Relaxed structures from a DFT study of Re on Y's site in YAl3N4 (Cm)

They can include metastable forms and reference structures, such as a clean host or a free molecule. Learned potentials proposed many of the starting structures, and made any amorphous part.

A periodic cell (Al54N72ReY17, charge -2), relaxed in r2SCAN:
144
Lattice="-6.4205 -3.2708 -10.0826 -5.9223 -11.4476 0.0128 -11.8446 6.5415 0.0256" pbc="T T T"
Y -12.304 -8.294 -10.051
Y -12.291 -4.951 -10.063
Y -18.251 -3.166 -10.053
Y -12.308 -1.649 -10.064
Y -18.256 -9.804 -10.017
Y -18.254 -6.519 -10.025
N -12.141 -9.984 -8.765
N -18.089 -1.463 -8.781
N -12.123 -13.398 -8.703
N -18.031 -8.164 -8.682
N -12.173 -6.607 -8.728
N -18.068 -4.842 -8.729
N -12.185 -3.3 -8.717
N -12.151 -0.017 -8.706
N -18.082 1.947 -8.711
N -15.395 -9.839 -8.586
N -9.515 -8.19 -8.628
N -15.406 -6.536 -8.58
N -21.335 -4.951 -8.582
N -9.515 -4.911 -8.6
N -15.427 -3.237 -8.591
N -9.495 -1.659 -8.593
N -15.416 0.055 -8.588
N -21.169 -8.183 -8.309
Al -10.452 -9.875 -7.991
Al -16.333 -8.192 -7.954
Al -10.465 -6.557 -7.991
Al -16.377 -4.877 -7.96
Al -10.473 -3.288 -7.978
Al -16.404 -1.553 -8
Al -10.44 -0.031 -7.972
Al -16.396 1.742 -7.964
Al -22.283 -6.635 -7.92
Al -19.567 -1.568 -7.66
Al -13.606 -9.893 -7.64
Al -13.645 -6.571 -7.608
Al -19.557 -4.888 -7.618
Al -7.71 -4.804 -7.65
Al -13.664 -3.278 -7.602
Al -7.689 -1.746 -7.646
Al -13.636 0.009 -7.598
Al -19.455 -8.171 -7.496
N -13.458 -11.523 -6.661
N -7.598 -6.481 -6.692
N -19.442 -3.217 -6.687
N -13.497 -8.237 -6.645
N -19.368 -6.492 -6.604
N -13.56 -4.931 -6.604
N -13.528 -1.638 -6.614
N -13.425 1.609 -6.578
N -7.645 -3.271 -6.531
N -10.973 -9.829 -6.097
N -16.887 -8.195 -6.082
N -11.039 -6.549 -6.11
N -16.932 -4.869 -6.089
N -11.062 -3.294 -6.106
N -16.944 -1.584 -6.136
N -5.052 -1.646 -6.069
N -10.978 -0.043 -6.088
N -16.968 1.654 -6.087
Al -11.862 -11.472 -5.594
Al -11.887 -8.207 -5.598
Al -17.8 -6.546 -5.577
Al -11.944 -4.925 -5.585
Al -5.995 -3.256 -5.569
Al -17.848 -3.211 -5.634
Al -11.92 -1.649 -5.581
Al -17.848 0.039 -5.609
Al -11.853 1.6 -5.55
Y -9.09 -6.505 -5.064
Y -9.025 -0.032 -5.051
Y -15.017 1.64 -5.067
Y -9.009 -9.808 -5
Y -14.96 -8.177 -4.99
Y -20.848 -6.532 -4.965
Y -9.159 -3.264 -4.98
Y -15.037 -1.641 -5.012
Y -15.046 -4.901 -4.947
N -9.022 -8.125 -3.694
N -18.215 -6.675 -3.653
N -8.998 -4.914 -3.653
N -18.234 -3.121 -3.685
N -14.903 0.018 -3.695
N -8.964 1.602 -3.694
N -14.918 3.232 -3.673
N -8.89 -11.437 -3.638
N -14.949 -6.545 -3.599
N -6.328 -6.489 -3.589
N -14.95 -3.254 -3.604
N -8.972 -1.624 -3.643
N -6.29 0.001 -3.561
N -12.26 -8.17 -3.547
N -12.264 -4.914 -3.535
N -6.313 -3.258 -3.536
N -12.242 -1.663 -3.537
N -12.211 1.581 -3.547
Al -7.308 -8.112 -2.954
Al -13.235 -6.527 -2.863
Al -7.282 -4.886 -2.925
Al -13.237 -3.289 -2.868
Al -7.256 -1.629 -2.917
Al -13.205 -0.018 -2.928
Al -7.262 1.625 -2.928
Al -13.211 3.212 -2.938
Al -18.97 -4.901 -2.811
Al -10.477 -8.165 -2.564
Al -16.52 -6.662 -2.61
Al -4.537 -3.261 -2.579
Al -16.532 -3.135 -2.626
Al -4.477 0.007 -2.576
Al -16.39 0.056 -2.576
Al -10.449 1.582 -2.574
Al -10.475 -4.92 -2.541
Al -10.464 -1.645 -2.544
N -16.983 -4.892 -2.091
N -10.32 -9.8 -1.582
N -4.409 -4.878 -1.59
N -10.334 -3.282 -1.559
N -4.388 -1.627 -1.599
N -16.27 -1.545 -1.609
N -10.321 -0.028 -1.562
N -10.328 3.187 -1.616
N -10.343 -6.546 -1.55
N -7.814 -8.177 -1.075
N -7.824 -4.913 -1.052
N -13.758 -0.006 -1.064
N -7.823 1.637 -1.062
N -13.739 3.271 -1.065
N -13.77 -6.513 -1.006
N -13.771 -3.298 -1.01
N -7.814 -1.639 -1.046
N -1.878 0.003 -1.037
Al -8.67 -9.852 -0.557
Al -14.662 -1.649 -0.554
Al -2.747 -1.592 -0.573
Al -8.734 3.29 -0.56
Al -8.701 -6.568 -0.543
Al -8.707 -3.28 -0.536
Al -8.707 -0.003 -0.538
Al -14.627 1.654 -0.549
Re -17.245 -4.906 -0.271
Al -14.714 -4.901 -0.248
Y -5.861 -8.477 -0.001
Y -11.794 3.569 -0.008

A periodic cell (Al54N72ReY17, charge -1, atomic moments summing to 2.3 μB), relaxed in r2SCAN:
144
Lattice="-6.4205 -3.2708 -10.0826 -5.9223 -11.4476 0.0128 -11.8446 6.5415 0.0256" pbc="T T T"
Y -12.318 -8.263 -10.066
Y -18.231 -6.509 -10.05
Y -12.322 -4.941 -10.068
Y -12.319 -1.648 -10.069
Y -18.237 -9.81 -10.04
N -12.175 -13.347 -8.765
N -12.186 -9.937 -8.761
N -18.116 -1.506 -8.758
N -18.118 1.902 -8.76
N -18.079 -8.158 -8.713
N -12.195 -6.591 -8.733
N -18.104 -4.851 -8.727
N -12.203 -3.292 -8.723
N -12.187 -0.013 -8.715
N -15.438 -9.822 -8.605
N -21.274 -8.175 -8.554
N -9.535 -8.196 -8.627
N -15.438 -6.532 -8.607
N -21.367 -4.943 -8.593
N -9.53 -4.918 -8.614
N -15.449 -3.241 -8.609
N -9.521 -1.644 -8.614
N -15.449 0.047 -8.604
Al -10.493 -9.861 -8.004
Al -16.38 -8.177 -7.97
Al -22.337 -6.62 -7.976
Al -10.488 -6.562 -7.992
Al -16.402 -4.88 -7.976
Al -10.493 -3.283 -7.989
Al -16.426 -1.575 -7.996
Al -10.476 -0.012 -7.982
Al -16.433 1.726 -7.999
Al -7.726 -4.833 -7.657
Al -7.715 -1.717 -7.658
Al -13.651 -9.864 -7.643
Al -19.549 -8.166 -7.588
Al -13.674 -6.562 -7.619
Al -19.592 -4.895 -7.621
Al -13.686 -3.271 -7.612
Al -19.588 -1.593 -7.643
Al -13.679 0.013 -7.614
N -13.514 -11.507 -6.669
N -7.613 -6.493 -6.687
N -19.467 -3.24 -6.652
N -13.545 -8.215 -6.642
N -19.439 -6.521 -6.62
N -13.569 -4.922 -6.624
N -7.659 -3.272 -6.578
N -13.562 -1.631 -6.623
N -13.51 1.641 -6.622
N -11.031 -9.828 -6.12
N -16.943 -8.175 -6.102
N -11.052 -6.549 -6.119
N -16.957 -4.887 -6.112
N -11.072 -3.278 -6.122
N -16.97 -1.611 -6.125
N -5.1 -1.65 -6.127
N -11.031 -0.012 -6.109
N -16.972 1.652 -6.118
Al -11.915 -11.469 -5.623
Al -11.928 -8.196 -5.61
Al -17.837 -6.532 -5.591
Al -11.951 -4.917 -5.603
Al -6.018 -3.266 -5.604
Al -17.856 -3.249 -5.615
Al -11.946 -1.635 -5.6
Al -17.856 0.022 -5.616
Al -11.91 1.633 -5.59
Y -9.104 -6.532 -5.061
Y -9.083 -0.009 -5.058
Y -9.091 -9.821 -5.03
Y -15.024 -8.163 -4.995
Y -20.93 -6.526 -4.997
Y -15.056 -4.904 -4.978
Y -9.16 -3.271 -5.006
Y -15.062 -1.648 -5
Y -15.039 1.64 -5.043
N -8.986 -8.165 -3.706
N -8.983 -4.92 -3.678
N -8.975 -1.622 -3.678
N -14.898 0.012 -3.684
N -8.969 1.62 -3.697
N -14.9 3.268 -3.684
N -8.937 -11.442 -3.648
N -12.241 -8.176 -3.561
N -18.154 -6.551 -3.582
N -14.934 -6.535 -3.619
N -6.313 -6.529 -3.59
N -12.247 -4.907 -3.558
N -14.937 -3.272 -3.622
N -6.306 -3.266 -3.563
N -18.161 -3.25 -3.593
N -12.238 -1.642 -3.558
N -6.298 -0.003 -3.579
N -12.222 1.63 -3.56
Al -7.279 -8.167 -2.955
Al -13.213 -6.538 -2.909
Al -19.059 -4.901 -2.872
Al -7.272 -4.903 -2.944
Al -13.216 -3.273 -2.911
Al -7.267 -1.634 -2.943
Al -13.197 0.001 -2.933
Al -7.267 1.631 -2.947
Al -13.196 3.267 -2.935
Al -10.457 -8.173 -2.581
Al -10.469 -4.913 -2.574
Al -4.53 -3.267 -2.587
Al -10.463 -1.632 -2.573
Al -16.383 0.016 -2.567
Al -4.525 0.002 -2.589
Al -10.451 1.622 -2.577
Al -16.444 -6.556 -2.497
Al -16.449 -3.248 -2.501
N -10.326 -9.81 -1.589
N -10.342 -6.542 -1.587
N -4.417 -4.896 -1.608
N -10.33 -3.274 -1.596
N -16.243 -1.588 -1.579
N -4.404 -1.627 -1.598
N -10.33 -0.01 -1.589
N -10.314 3.228 -1.591
N -16.216 -4.899 -1.516
N -7.854 -8.157 -1.09
N -7.83 -4.903 -1.073
N -7.828 -1.633 -1.073
N -13.749 0.001 -1.065
N -7.823 1.633 -1.077
N -13.777 3.253 -1.072
N -13.746 -6.537 -1.037
N -13.746 -3.271 -1.038
N -1.941 -0.002 -1.028
Al -8.716 -6.541 -0.566
Al -8.713 -3.272 -0.566
Al -2.794 -1.66 -0.552
Al -8.719 0.002 -0.562
Al -14.644 1.634 -0.555
Al -8.721 3.269 -0.556
Al -8.713 -9.788 -0.542
Al -14.61 -4.901 -0.465
Al -14.642 -1.626 -0.545
Re -17.805 -4.902 -0.326
Y -5.909 -8.396 -0.025
Y -11.822 0.089 0.025
Y -11.834 3.492 -0.019

A periodic cell (Al54N72ReY17, charge +1, atomic moments summing to 1 μB), relaxed in r2SCAN:
144
Lattice="-6.4205 -3.2708 -10.0826 -5.9223 -11.4476 0.0128 -11.8446 6.5415 0.0256" pbc="T T T"
Y -12.324 -11.641 -10.053
Y -18.236 0.196 -10.039
N -12.173 -13.412 -8.752
N -12.182 -9.92 -8.768
N -12.199 -3.289 -8.752
N -18.11 -1.526 -8.754
N -18.084 -8.16 -8.732
N -12.183 -6.579 -8.749
N -18.119 -4.864 -8.735
N -12.19 -0.012 -8.742
N -18.1 1.969 -8.74
N -15.436 -9.822 -8.614
N -21.276 -8.174 -8.564
N -9.525 -8.194 -8.632
N -15.44 -6.532 -8.618
N -21.391 -4.95 -8.598
N -9.504 -4.903 -8.64
N -15.453 -3.246 -8.621
N -9.504 -1.652 -8.644
N -15.471 0.051 -8.617
Al -10.488 -9.847 -8.007
Al -16.383 -8.175 -7.991
Al -22.306 -6.628 -7.957
Al -10.483 -6.561 -8.003
Al -16.407 -4.888 -7.997
Al -10.499 -3.28 -8.005
Al -16.413 -1.594 -7.996
Al -10.482 -0.004 -8.001
Al -16.388 1.729 -7.971
Al -13.659 -9.85 -7.654
Al -19.537 -8.17 -7.591
Al -13.671 -6.555 -7.643
Al -19.596 -4.899 -7.619
Al -7.746 -4.822 -7.634
Al -13.681 -3.274 -7.637
Al -7.745 -1.725 -7.636
Al -19.591 -1.6 -7.645
Al -13.676 0.01 -7.629
N -13.508 -11.511 -6.7
N -13.539 -8.207 -6.658
N -7.589 -6.483 -6.714
N -19.454 -6.527 -6.615
N -13.557 -4.92 -6.646
N -7.669 -3.272 -6.565
N -19.473 -3.24 -6.645
N -13.561 -1.632 -6.649
N -13.521 1.636 -6.635
N -11.041 -9.825 -6.133
N -16.951 -8.176 -6.114
N -11.035 -6.547 -6.13
N -16.966 -4.892 -6.123
N -11.073 -3.278 -6.145
N -16.962 -1.618 -6.124
N -5.112 -1.647 -6.142
N -11.03 -0.013 -6.129
N -16.961 1.655 -6.12
Al -11.919 -11.463 -5.634
Al -11.926 -8.186 -5.623
Al -17.838 -6.538 -5.615
Al -11.944 -4.919 -5.622
Al -17.851 -3.251 -5.634
Al -6.022 -3.267 -5.595
Al -11.945 -1.637 -5.623
Al -17.841 0.021 -5.618
Al -11.914 1.627 -5.607
Y -9.084 -6.531 -5.071
Y -9.084 -0.003 -5.074
Y -9.115 -9.814 -5.043
Y -15.022 -8.162 -5.025
Y -20.952 -6.54 -5.002
Y -15.05 -4.908 -5.024
Y -9.184 -3.269 -4.998
Y -15.042 -1.651 -5.017
Y -15.027 1.631 -5.028
N -8.936 -11.443 -3.656
N -8.977 -8.168 -3.711
N -8.984 -4.926 -3.684
N -8.983 -1.609 -3.69
N -14.907 -0.009 -3.681
N -8.984 1.633 -3.711
N -14.887 3.269 -3.679
N -12.243 -8.173 -3.565
N -18.138 -6.546 -3.561
N -14.94 -6.523 -3.638
N -6.313 -6.529 -3.597
N -12.251 -4.911 -3.568
N -18.145 -3.258 -3.569
N -14.946 -3.296 -3.635
N -6.299 -3.26 -3.564
N -12.251 -1.653 -3.573
N -6.298 0.002 -3.585
N -12.231 1.623 -3.574
Al -7.277 -8.15 -2.955
Al -19.055 -4.902 -3.008
Al -7.279 -1.631 -2.954
Al -7.282 1.639 -2.961
Al -13.214 -6.532 -2.926
Al -7.276 -4.898 -2.948
Al -13.217 -3.287 -2.927
Al -13.2 -0.013 -2.938
Al -13.188 3.247 -2.932
Al -10.455 -8.171 -2.592
Al -16.426 -6.614 -2.562
Al -10.47 -4.92 -2.579
Al -4.525 -3.266 -2.592
Al -16.432 -3.198 -2.562
Al -10.471 -1.632 -2.583
Al -16.392 0.018 -2.571
Al -4.532 0.003 -2.601
Al -10.466 1.616 -2.59
N -10.289 -9.821 -1.596
N -10.344 -6.551 -1.588
N -4.407 -4.893 -1.61
N -10.345 -3.275 -1.605
N -16.282 -1.601 -1.569
N -4.361 -1.615 -1.601
N -10.34 -0.008 -1.601
N -10.355 3.235 -1.587
N -16.408 -4.906 -1.463
N -7.819 -8.155 -1.085
N -13.801 -6.52 -1.057
N -7.836 -4.901 -1.081
N -13.801 -3.293 -1.056
N -7.832 -1.63 -1.086
N -13.758 -0.014 -1.068
N -1.77 0.001 -1.06
N -7.837 1.644 -1.09
N -13.733 3.249 -1.061
Al -8.718 -6.535 -0.567
Al -8.724 -3.269 -0.576
Al -2.781 -1.694 -0.553
Al -8.726 0.002 -0.574
Al -14.637 1.626 -0.555
Al -8.737 3.267 -0.565
Al -8.707 -9.754 -0.547
Al -14.635 -4.904 -0.459
Al -14.658 -1.63 -0.548
Re -17.82 -4.904 -0.179
Y -11.845 -6.538 0.02
Y -5.903 -4.975 0.001
Y -11.84 -3.241 0.011
Y -5.901 -1.667 -0.01
Y -11.826 0.073 0.015
Y -5.902 1.625 -0.013

A periodic cell (Al54N72ReY17, charge +3, atomic moments summing to 0.9 μB), relaxed in r2SCAN:
144
Lattice="-6.4205 -3.2708 -10.0826 -5.9223 -11.4476 0.0128 -11.8446 6.5415 0.0256" pbc="T T T"
Y -18.259 -9.806 -10.056
Y -12.329 -8.185 -10.069
Y -18.235 -3.26 -10.053
Y -12.315 -11.49 -10.033
Y -18.228 0.04 -10.024
N -12.197 -13.351 -8.825
N -18.122 1.902 -8.818
N -12.18 -9.846 -8.729
N -18.105 -8.167 -8.71
N -12.19 -6.55 -8.719
N -18.124 -4.897 -8.697
N -12.202 -3.279 -8.729
N -18.106 -1.601 -8.713
N -12.2 -0.006 -8.729
N -15.443 -9.811 -8.599
N -21.315 -8.175 -8.557
N -9.52 -8.185 -8.609
N -15.443 -6.538 -8.602
N -21.396 -4.926 -8.585
N -9.516 -4.909 -8.618
N -15.448 -3.269 -8.605
N -9.52 -1.635 -8.621
N -15.476 0.02 -8.61
Al -10.48 -9.809 -7.97
Al -16.397 -8.169 -7.972
Al -10.499 -6.565 -7.97
Al -16.405 -4.906 -7.971
Al -10.518 -3.276 -7.978
Al -16.396 -1.643 -7.966
Al -10.504 0.021 -7.98
Al -16.296 1.668 -7.96
Al -22.217 -6.573 -7.939
Al -13.678 -9.81 -7.631
Al -19.536 -8.174 -7.555
Al -13.678 -6.544 -7.613
Al -19.589 -4.897 -7.579
Al -7.824 -4.871 -7.627
Al -13.682 -3.28 -7.613
Al -7.828 -1.673 -7.628
Al -19.602 -1.632 -7.616
Al -13.665 -0.008 -7.602
N -13.514 -11.494 -6.704
N -7.587 -6.496 -6.714
N -7.617 -3.271 -6.664
N -13.548 -8.193 -6.621
N -19.492 -6.532 -6.575
N -13.554 -4.913 -6.614
N -19.484 -3.249 -6.595
N -13.558 -1.641 -6.626
N -13.554 1.628 -6.616
N -5.118 -1.642 -6.188
N -16.968 1.65 -6.173
N -11.036 -9.821 -6.108
N -16.976 -8.175 -6.096
N -11.032 -6.55 -6.102
N -16.974 -4.902 -6.093
N -11.045 -3.276 -6.116
N -16.955 -1.63 -6.1
N -11.043 -0.003 -6.112
Al -11.924 -11.451 -5.631
Al -11.93 -8.182 -5.59
Al -17.85 -6.538 -5.591
Al -11.934 -4.916 -5.593
Al -17.847 -3.259 -5.604
Al -6.004 -3.267 -5.627
Al -11.938 -1.64 -5.598
Al -17.836 0.007 -5.615
Al -11.933 1.628 -5.585
Y -9.096 0.011 -5.061
Y -9.12 -9.833 -4.985
Y -15.044 -8.151 -5.003
Y -9.082 -6.546 -5.049
Y -15.051 -4.908 -4.997
Y -9.125 -3.27 -5.022
Y -15.029 -1.661 -4.989
Y -3.215 -1.615 -4.992
Y -15.051 1.633 -5.003
N -8.963 -8.174 -3.677
N -8.979 -4.916 -3.694
N -8.978 -1.617 -3.704
N -14.906 -0.009 -3.664
N -8.979 1.64 -3.696
N -14.882 3.276 -3.659
N -8.897 -11.449 -3.573
N -14.939 -6.519 -3.602
N -6.303 -6.529 -3.594
N -14.944 -3.304 -3.596
N -6.289 -3.26 -3.591
N -12.255 -1.654 -3.557
N -6.275 -0.001 -3.582
N -12.232 1.627 -3.553
N -12.234 -8.173 -3.537
N -18.122 -6.545 -3.508
N -12.249 -4.912 -3.547
N -18.126 -3.262 -3.514
Al -19.012 -4.906 -2.961
Al -7.274 -1.628 -2.954
Al -7.264 -8.15 -2.933
Al -13.204 -6.531 -2.907
Al -7.273 -4.899 -2.948
Al -13.205 -3.29 -2.906
Al -13.195 -0.013 -2.925
Al -7.274 1.641 -2.949
Al -13.183 3.246 -2.915
Al -10.452 -8.168 -2.567
Al -10.463 -4.912 -2.577
Al -4.523 -3.264 -2.577
Al -10.465 -1.64 -2.586
Al -16.389 0.027 -2.562
Al -4.523 0.003 -2.558
Al -10.463 1.602 -2.582
Al -16.418 -6.63 -2.543
Al -16.424 -3.184 -2.542
N -10.27 -9.821 -1.56
N -10.333 -6.544 -1.579
N -4.404 -4.89 -1.594
N -10.341 -3.273 -1.599
N -4.349 -1.62 -1.567
N -10.337 -0.015 -1.594
N -10.36 3.228 -1.559
N -16.288 -1.596 -1.538
N -16.44 -4.905 -1.348
N -7.795 -8.151 -1.051
N -7.829 -4.897 -1.081
N -7.828 -1.635 -1.09
N -13.752 -0.012 -1.05
N -7.835 1.636 -1.08
N -13.806 -6.522 -1.033
N -13.802 -3.29 -1.028
N -13.715 3.249 -1.033
N -1.667 0.002 -0.914
Al -8.722 -6.516 -0.553
Al -8.725 -3.267 -0.57
Al -8.722 -0.008 -0.569
Al -8.725 3.254 -0.555
Al -8.715 -9.724 -0.5
Al -2.791 -1.721 -0.506
Al -14.647 -1.624 -0.533
Al -14.64 1.617 -0.533
Al -14.608 -4.904 -0.438
Re -17.754 -4.905 0.036
Y -11.827 -3.26 0.025
Y -5.914 -1.647 0.008
Y -5.908 1.626 0.005

A periodic cell (Al27N36ReY8, charge -2), relaxed in r2SCAN with forces of up to 0.22 eV/Å left:
72
Lattice="0 -9.8123 0 9.1326 0 5.0285 -8.6343 -4.9061 5.0669" pbc="T T T"
N 0.192 -8.464 1.23
N 0.136 -4.936 1.2
N 0.192 -1.415 1.236
Al 1.857 -8.314 2.022
Al 1.816 -4.938 2.002
Al 1.859 -1.566 2.023
Al -1.282 -8.287 2.376
Al -1.307 -4.938 2.352
Al -1.283 -1.595 2.376
N -1.171 -6.596 3.336
N -1.175 -3.284 3.342
N 4.675 -4.942 3.423
N -1.235 -9.847 3.463
N 4.682 -8.158 3.49
N 4.685 -1.726 3.491
N 1.29 -8.233 3.897
N 1.301 -4.94 3.885
N 1.288 -1.648 3.898
N -4.651 -9.844 3.964
N -4.577 -6.565 4.033
N -4.578 -3.309 4.031
N 6.833 -9.847 4.088
Al 0.394 -9.846 4.442
Al 0.424 -6.589 4.382
Al 6.309 -4.94 4.446
Al 0.424 -3.29 4.385
Al -5.517 -11.496 4.494
Al -5.515 -8.194 4.494
Al 6.276 -8.101 4.549
Al -5.526 -4.938 4.602
Al 6.278 -1.781 4.552
Y -2.736 -9.847 5.049
Y 3.161 -8.174 5.081
Y -2.601 -6.547 5.059
Y 3.195 -4.938 5.065
Y -2.606 -3.334 5.061
Y 3.162 -1.702 5.08
N -2.584 -11.494 6.394
N 3.342 -9.844 6.379
N -2.584 -8.2 6.392
N 0.129 -6.614 6.392
N 0.134 -3.262 6.396
N -5.833 -11.494 6.499
N 0.102 -9.845 6.505
N -5.831 -8.196 6.499
N 5.988 -8.177 6.548
N 3.325 -6.543 6.456
N -2.453 -4.942 6.479
N 6.001 -4.939 6.502
N 3.327 -3.333 6.452
N -5.662 -4.939 6.596
N 5.989 -1.7 6.551
Al -0.864 -11.484 7.132
Al 5.044 -9.844 7.128
Al -0.865 -8.208 7.131
Al 5.042 -6.555 7.183
Al -0.685 -4.939 7.165
Al 5.042 -3.322 7.183
Al -4.081 -11.486 7.507
Al 1.875 -9.845 7.529
Al -4.079 -8.209 7.507
Al 1.823 -6.512 7.61
Al -3.935 -4.942 7.612
Al 1.825 -3.364 7.607
N 2.018 -11.481 8.479
N 2.018 -8.21 8.479
N 2.022 -4.936 8.655
N -1.462 -11.437 8.994
N -1.462 -8.257 8.993
Re -0.064 -4.942 9.723
Y 0.493 -8.028 10.049
Y 0.493 -11.657 10.052

A periodic cell (Al27N36ReY8, charge -2), relaxed in r2SCAN with forces of up to 0.18 eV/Å left:
72
Lattice="0 -9.8123 0 9.1326 0 5.0285 -8.6343 -4.9061 5.0669" pbc="T T T"
N 0.095 -8.412 1.228
N 0.113 -4.893 1.201
N 0.092 -1.376 1.226
Al 1.787 -8.257 2.016
Al 1.784 -4.893 2.009
Al 1.785 -1.527 2.015
Al -1.339 -4.891 2.343
Al -1.346 -11.362 2.369
Al -1.344 -8.234 2.371
N -1.198 -6.54 3.323
N -1.195 -3.237 3.324
N 4.663 -4.899 3.436
N -1.264 -9.798 3.469
N 4.711 -8.151 3.476
N 4.711 -1.645 3.473
N -4.665 -9.796 3.949
N 1.267 -8.186 3.889
N 1.284 -4.892 3.898
N 1.269 -1.597 3.89
N -4.544 -13.06 4.041
N -4.547 -6.53 4.043
N 7.156 -9.804 4.128
Al 0.362 -9.798 4.446
Al 0.394 -6.547 4.376
Al 0.395 -3.238 4.378
Al -5.522 -11.444 4.478
Al -5.522 -8.151 4.48
Al 6.331 -8.177 4.522
Al 6.31 -4.895 4.455
Al 6.329 -1.616 4.521
Al -5.365 -4.891 4.657
Y -2.766 -9.806 5.043
Y 3.174 -8.133 5.037
Y 3.175 -1.644 5.033
Y -2.553 -6.517 5.091
Y 3.183 -4.891 5.076
Y -2.553 -3.284 5.093
N 3.331 -9.796 6.337
N -2.615 -11.434 6.405
N -2.619 -8.182 6.404
N 0.05 -6.619 6.37
N 3.282 -6.519 6.45
N 3.288 -3.258 6.442
N 0.052 -3.182 6.377
N -5.871 -11.458 6.499
N 0.079 -9.803 6.501
N -5.873 -8.14 6.501
N 5.967 -8.146 6.531
N -2.475 -4.901 6.495
N 5.963 -4.891 6.488
N 5.966 -1.634 6.528
N -5.713 -4.894 6.602
Al -0.9 -11.42 7.134
Al 5.026 -9.796 7.111
Al -0.902 -8.189 7.131
Al 5.021 -6.522 7.173
Al 5.023 -3.257 7.172
Al -0.724 -4.902 7.377
Al 1.726 -13.012 7.512
Al -4.09 -11.453 7.52
Al 1.87 -9.799 7.49
Al -4.092 -8.154 7.52
Al 1.717 -6.584 7.518
Al -3.979 -4.898 7.578
N 2.027 -11.393 8.452
N 2.03 -8.208 8.451
N 2.275 -4.873 8.532
N -1.458 -11.427 9.007
N -1.459 -8.176 9.004
Re 0.81 -4.891 9.572
Y 0.506 -11.599 10.034
Y 0.506 -7.994 10.03

A periodic cell (Al27N36ReY8, charge +4), relaxed in HSE06:
72
Lattice="0 -9.8123 0 9.1326 0 5.0285 -8.6343 -4.9061 5.0669" pbc="T T T"
N 0.102 -8.459 1.146
N 0.102 -1.351 1.148
N 0.143 -4.907 1.304
Al 1.997 -8.207 2.088
Al 1.851 -4.905 2.072
Al 1.996 -1.602 2.088
Al -1.452 -11.414 2.447
Al -1.454 -8.208 2.448
Al -1.364 -4.906 2.395
N -1.212 -9.811 3.382
N -1.205 -6.578 3.354
N 4.707 -4.907 3.428
N -1.203 -3.231 3.352
N 4.763 -8.184 3.475
N 4.761 -1.63 3.475
N 1.297 -8.184 3.849
N 1.284 -4.904 3.922
N 1.299 -1.623 3.85
N -4.626 -9.809 3.968
N -4.656 -6.511 4.006
N -4.652 -3.296 4.007
N 7.501 -9.808 4.156
Al 0.404 -9.811 4.417
Al 0.418 -6.549 4.367
Al 0.419 -3.259 4.367
Al -5.517 -11.44 4.482
Al -5.518 -8.181 4.482
Al 6.294 -8.034 4.548
Al 6.317 -4.905 4.463
Al 6.293 -1.776 4.549
Al -5.463 -4.903 4.606
Y 3.203 -8.16 5.044
Y -2.675 -6.526 5.049
Y 3.198 -4.907 5.042
Y -2.673 -3.288 5.048
Y 3.202 -1.654 5.046
Y -8.608 -11.463 5.07
Y -2.691 -9.814 5.05
Y -8.608 -8.16 5.072
N -2.567 -11.467 6.377
N 3.321 -9.812 6.357
N -2.567 -8.161 6.377
N 3.302 -6.519 6.434
N 3.302 -3.297 6.434
N -5.853 -11.469 6.508
N 0.097 -9.812 6.464
N -5.854 -8.152 6.508
N 5.991 -8.16 6.493
N 0.136 -6.555 6.496
N -2.467 -4.907 6.464
N 5.991 -4.905 6.496
N 0.136 -3.256 6.495
N 5.99 -1.648 6.492
N -5.729 -4.904 6.566
Al -0.726 -4.905 7.003
Al -0.867 -11.43 7.127
Al 5.005 -9.811 7.128
Al -0.868 -8.193 7.128
Al 5.017 -6.5 7.159
Al 5.018 -3.309 7.159
Al 1.82 -12.961 7.467
Al -4.018 -11.446 7.513
Al 1.849 -9.813 7.475
Al -4.02 -8.18 7.512
Al 1.821 -6.667 7.465
Al -3.956 -4.907 7.56
N 1.975 -11.418 8.501
N 1.973 -8.208 8.502
N 1.797 -4.9 8.8
N -1.388 -11.425 9.021
N -1.389 -8.194 9.022
Re 0.471 -4.905 10.071

A periodic cell (Al27N36ReY8, charge +3, net moment 1 μB), relaxed in HSE06 with forces of up to 0.18 eV/Å left:
72
Lattice="0 -9.8123 0 9.1326 0 5.0285 -8.6343 -4.9061 5.0669" pbc="T T T"
Y 0.022 -3.236 0.012
N 0.118 -8.452 1.191
N 0.117 -1.363 1.193
N 0.143 -4.908 1.3
Al 1.947 -8.212 2.078
Al 1.85 -4.907 2.075
Al 1.946 -1.602 2.079
Al -1.426 -11.415 2.442
Al -1.427 -8.216 2.442
Al -1.356 -4.91 2.403
N -1.215 -9.815 3.404
N -1.202 -6.578 3.364
N 4.708 -4.91 3.427
N -1.2 -3.24 3.364
N 4.762 -8.193 3.471
N 4.76 -1.628 3.469
N 1.296 -8.186 3.872
N 1.286 -4.906 3.929
N 1.297 -1.627 3.873
N -4.632 -9.812 3.971
N -4.656 -6.516 4.002
N -4.654 -3.297 4.002
N 7.459 -9.811 4.118
Al 0.404 -9.813 4.433
Al 0.416 -6.55 4.395
Al 0.416 -3.264 4.396
Al -5.522 -11.444 4.485
Al -5.523 -8.182 4.485
Al 6.327 -8.089 4.521
Al 6.32 -4.907 4.461
Al 6.326 -1.725 4.52
Al -5.489 -4.906 4.583
Y 3.209 -8.161 5.047
Y -2.677 -6.528 5.048
Y 3.203 -4.909 5.044
Y -2.677 -3.292 5.047
Y 3.21 -1.657 5.047
Y -8.612 -11.485 5.078
Y -2.698 -9.817 5.055
N -2.568 -11.471 6.38
N 3.325 -9.815 6.362
N -2.569 -8.163 6.38
N 3.305 -6.521 6.432
N 3.305 -3.298 6.433
N -5.853 -11.471 6.516
N 0.096 -9.814 6.475
N -5.854 -8.155 6.516
N 5.998 -8.168 6.495
N 0.127 -6.553 6.5
N -2.486 -4.91 6.456
N 5.998 -4.907 6.498
N 0.127 -3.263 6.5
N 5.997 -1.646 6.493
N -5.753 -4.907 6.555
Al -0.864 -11.439 7.131
Al 5.017 -9.813 7.128
Al -0.864 -8.19 7.131
Al -0.755 -4.907 7.058
Al 5.026 -6.512 7.151
Al 5.026 -3.302 7.151
Al 1.826 -13.006 7.494
Al -4.024 -11.457 7.516
Al 1.852 -9.817 7.48
Al -4.025 -8.176 7.516
Al 1.826 -6.627 7.494
Al -3.981 -4.91 7.547
N 1.973 -11.427 8.504
N 1.971 -8.206 8.504
N 1.795 -4.91 8.712
N -1.389 -11.431 9.02
N -1.388 -8.193 9.02
Re 0.485 -4.909 10.071
